DFT results

Within DD-PBE0 on HSE06 geometries, a defect pair of a substitutional fluorine impurity at the oxygen site and a substitutional fluorine impurity at the oxygen site in baddeleyite (ZrO₂) (charge +1, spin 1/2, on the O site with 3 Zr at a mean 2.09 Å and the O site with 3 Zr at a mean 2.09 Å, about C1 symmetry, nucleus: Zr with 7 O at 2.07 to 2.30 Å, 3.33 Å from the atom with the most spin) (remark: hardly checked against measurements for such a metal; the orbital term is left out, and may be large; the isotropic part lacks core polarization) is found to have a ⁹¹Zr anisotropic hyperfine coupling constant b (A∥ = a + 2b) of -1.31 MHz.